| Compound | System | Functional | Remark | Adsorbate-induced VL shift vs. the surface before adsorption [eV] |
|---|---|---|---|---|
| fluorinated m-HfO2(001) with 7.6 bridging F/nm² | intact adsorbed BF3, at a coverage of 0.95/nm² | r2SCAN on r2SCAN+rVV10 geometries | one of several forms of this termination; the surface is metastable, as it has a lower form | 0.46 |